Compound	Symmetry	Method	Remark	Result
RbAg2CuS2	I4/mmm	v2-sregTM	-	harmonic mean of the directional hole effective masses 0.830 m0
CdPSeS2	C2/m	LMBJ	doubtful	harmonic mean of the directional hole effective masses 1.031 m0
ordered YAgTe0.5S0.5Se	Cm	TASK	-	harmonic mean of the directional hole effective masses 0.475 m0
Rb3ScAl2Sb3H3	R3	r2SCAN	doubtful	harmonic mean of the directional hole effective masses 1.112 m0
Na2S4SnTh	P2/m	vdW-DF-cx	-	harmonic mean of the directional hole effective masses 0.772 m0
Sn2HfSiO8	Cmm2	r2SCAN-L	-	harmonic mean of the directional hole effective masses 1.764 m0
Li2TiTeO6	R3	r2SCAN	-	harmonic mean of the directional hole effective masses 3.330 m0; max. Γ phonon freq. (computed cell) 699.3 cm^-1
Bi3F4S4Sb	Pm	LDA	doubtful	harmonic mean of the directional hole effective masses 1.089 m0
O3SbSc	R3m	HISS	doubtful	harmonic mean of the directional hole effective masses 1.811 m0
half-Heusler BiCoHf	F-43m	r2SCAN+rVV10	-	harmonic mean of the directional hole effective masses 0.370 m0
ordered In0.5Ga0.5Se	R3m	r2SCAN+D3(BJ)	-	harmonic mean of the directional hole effective masses 0.303 m0
Ca2HgSSe2	Cmc2_1	TASK	doubtful	harmonic mean of the directional hole effective masses 1.027 m0
ordered Mg0.25Hg0.75S	I-42m	TASK	-	harmonic mean of the directional hole effective masses 0.385 m0
AgFr2I6Lu	Fm-3m	PBEsol	-	harmonic mean of the directional hole effective masses 0.477 m0; modulus of rigidity (Hill average) 8.79 GPa; polycrystalline Young's modulus (Hill) 23.37 GPa; C11 35.27 GPa; C12 16.59 GPa; C44 8.44 GPa
BaCaCs2Se4Zn	Cm	r2SCAN	doubtful	harmonic mean of the directional hole effective masses 1.282 m0
BN3Sr3	P4/mmm	PBEsol	doubtful	harmonic mean of the directional hole effective masses 0.553 m0